LaScIn6 (P4/mmm) by r2SCAN → In–In nearest-neighbor distance 3.18 Å, shortest Sc–In bond length 3.18 Å, shortest La–In bond length 3.29 Å
orthorhombic Ga₂RhBa (Cmcm) by r2SCAN → shortest Rh–Ga bond length 2.56 Å, shortest Ba–Rh bond length 3.08 Å
tetragonal VTiH₄ (P4/mmm) by r2SCAN → shortest V–H bond length 1.86 Å, shortest Ti–H bond length 1.91 Å
trigonal NiBiKBr₆ (P312) by r2SCAN+U+rVV10 → shortest Ni–Br bond length 2.58 Å, shortest Bi–Br bond length 2.86 Å, shortest K–Br bond length 3.22 Å
tetragonal Pd₃SrSi (P4/nmm) by r2SCAN → shortest Pd–Si bond length 2.31 Å, shortest Sr–Pd bond length 3.11 Å
hexagonal ZrSeS (P6₃mc) by r2SCAN+rVV10 → shortest Zr–S bond length 2.56 Å, shortest Zr–Se bond length 2.70 Å
orthorhombic InPt₄Sc₂Si (Amm2) by r2SCAN → shortest Pt–Si bond length 2.50 Å, shortest Pt–In bond length 2.66 Å, shortest Sc–Pt bond length 2.83 Å
orthorhombic Ag₂ZrFr₂Po₄ (C222) by r2SCAN+rVV10 → shortest Zr–Po bond length 2.85 Å, shortest Ag–Po bond length 2.89 Å, shortest Fr–Po bond length 4.01 Å
orthorhombic RhCo₂Mo (Ama2) by r2SCAN → shortest Mo–Co bond length 2.54 Å, shortest Mo–Rh bond length 2.55 Å, shortest Co–Rh bond length 2.56 Å
orthorhombic MnY₂Ge₃ (Pmm2) by r2SCAN → shortest Mn–Ge bond length 2.41 Å, Ge–Ge nearest-neighbor distance 2.46 Å, shortest Y–Ge bond length 3.13 Å
RbTlGeOS2 (C2/m) by r2SCAN+rVV10 → shortest Ge–O bond length 1.84 Å, shortest Ge–S bond length 2.15 Å, shortest Tl–S bond length 2.88 Å, shortest Rb–O bond length 3.10 Å
V3Cr3Ge2 (R32) by r2SCAN → shortest V–Cr bond length 2.32 Å, shortest Cr–Ge bond length 2.59 Å
monoclinic NpTl₄S₄ (C2/m) by r2SCAN+rVV10 → shortest Np–S bond length 2.67 Å, shortest Tl–S bond length 2.89 Å
CeAu2Br6 (C2/c) by r2SCAN+rVV10 → shortest Au–Br bond length 2.43 Å, shortest Ce–Br bond length 2.67 Å
orthorhombic Mo₂V₃B₆ (Cmmm) by r2SCAN → B–B nearest-neighbor distance 1.71 Å, shortest V–B bond length 2.26 Å, shortest Mo–B bond length 2.28 Å
cubic InAgRhMg (F4̄3m) by r2SCAN → shortest Mg–Ag bond length 2.80 Å, shortest Mg–Rh bond length 2.80 Å, shortest Rh–In bond length 2.80 Å
monoclinic SnAgGeO₅ (C2/c) by r2SCAN → shortest Ge–O bond length 1.74 Å, shortest Sn–O bond length 2.04 Å, shortest Ag–O bond length 2.12 Å
RbNa2BS3 (Pmmn) by r2SCAN+rVV10 → shortest B–S bond length 1.81 Å, shortest Na–S bond length 2.74 Å, shortest Rb–S bond length 3.45 Å
monoclinic ZrHf₃Si₄ (Pm) by r2SCAN → Si–Si nearest-neighbor distance 2.46 Å, shortest Hf–Si bond length 2.70 Å, shortest Zr–Si bond length 2.72 Å
orthorhombic Hg₄AsI₅ (Cmce) by r2SCAN+rVV10 → shortest Hg–As bond length 2.51 Å, shortest Hg–I bond length 2.66 Å
Ca4Rh2CuZn (P-6m2) by r2SCAN+rVV10 → shortest Rh–Cu bond length 2.42 Å, shortest Rh–Zn bond length 2.42 Å, shortest Ca–Rh bond length 3.01 Å
trigonal ZrSc₃C₂Te₂ (P3m1) by r2SCAN → shortest Sc–C bond length 2.36 Å, shortest Zr–C bond length 2.36 Å, shortest Sc–Te bond length 2.93 Å, shortest Zr–Te bond length 2.95 Å
Mn7GeN2 (P4/mmm) by r2SCAN → shortest Mn–N bond length 1.96 Å, Mn–Mn nearest-neighbor distance 2.79 Å, shortest Mn–Ge bond length 2.82 Å
Rb2KGaBr4 (P2/m) by r2SCAN+rVV10 → shortest Ga–Br bond length 3.19 Å, shortest K–Br bond length 3.25 Å, shortest Rb–Br bond length 3.37 Å
trigonal Ti₃RhBa₄O₁₂ (P3m1) by r2SCAN → shortest Ti–O bond length 1.88 Å, shortest Rh–O bond length 1.96 Å, shortest Ba–O bond length 2.77 Å
monoclinic Hf₄C₂N (C2/m) by r2SCAN → shortest Hf–C bond length 2.23 Å, shortest Hf–N bond length 2.27 Å
orthorhombic NiCoY₂Si₄ (Amm2) by r2SCAN → shortest Co–Si bond length 2.22 Å, shortest Ni–Si bond length 2.23 Å, shortest Y–Si bond length 3.00 Å
C8H7BaNO5 (P-1) by r2SCAN+rVV10 → shortest O–H bond length 0.98 Å, shortest N–H bond length 1.02 Å, shortest C–H bond length 1.08 Å, shortest C–O bond length 1.25 Å, C–C nearest-neighbor distance 1.39 Å, shortest C–N bond length 1.39 Å
monoclinic Mo₃Ti (P2₁/m) by r2SCAN → Mo–Mo nearest-neighbor distance 2.67 Å, shortest Ti–Mo bond length 2.71 Å
La4RuIr (Cmmm) by r2SCAN → shortest La–Ru bond length 2.86 Å, shortest La–Ir bond length 2.88 Å
tetragonal AuCs₂I₆Br (I4/mmm) by r2SCAN+rVV10 → shortest Au–I bond length 2.66 Å, shortest I–Br bond length 2.77 Å, shortest Cs–I bond length 4.24 Å
orthorhombic MnAgRbTe₂ (Cmme) by r2SCAN+rVV10 → shortest Ag–Te bond length 2.63 Å, shortest Mn–Te bond length 2.74 Å, shortest Rb–Te bond length 3.76 Å